First-principles data

Crystal & Space group & System & Functional & Shear modulus μ [GPa] & Modulus of elasticity [GPa] \\
\hline
TlLiBr$_{4}$ & I-4, #82 & - & r2SCAN+rVV10 & 5 & 14 \\
Cs$_{2}$SiSb$_{2}$ & Ibam, #72 & - & r2SCAN meta-GGA & 6 & 16 \\
AsF$_{5}$ & P6$_{3}$/mmc, #194 & - & r2SCAN meta-GGA & 4 & 10 \\
Al$_{2}$MgS$_{4}$ & Fd-3m, #227 & - & r2SCAN meta-GGA & 40 & 103 \\
cristobalite-type BAsO$_{4}$ & - & - & r2SCAN+rVV10 & 47 & 112 \\
Ba$_{3}$Sr$_{2}$B$_{3}$O$_{9}$Cl & C222$_{1}$, #20 & spin polarisation off & r2SCAN meta-GGA & 26 & 69.4 \\
FeCoAl2 & P4/mmm & - & r2SCAN meta-GGA & 107 & 260 \\
Al$_{6}$Mn$_{6}$NbSi$_{8}$ & I4/mmm, #139 & - & r2SCAN meta-GGA & 148 & 350 \\